BEEF-vdW on rev-vdW-DF2 geometries predicts that an ordered monolayer of the thiol C7H8S (R-SH → RS* + ½ H2, R = benzyl) on bare Ru(0001) surface (molecules packed at 3.97 per nm², 2 to a cell) (remark: this kind of calculation missed its lab check; such changes were mostly too negative) has a ΔΦ of -1.74 eV.